When NbScSr₄O₈ [C2/m] is calculated with GGA-PBE, the mean distance from the Sc site to its 6 nearest neighbours is 2.091 Å.